Q: What does rev-vdW-DF2 give for SSeI4 (#65) (at 0.5 GPa) (remark: without LO-TO splitting)?
A: The highest-frequency Γ mode without LO–TO splitting is 266 cm-1.

Q: What does GGA-PBE give for MoNb2 (#164)?
A: The average DOS within approximately ±0.2 eV of the Fermi level is 0.847 states/eV per atom.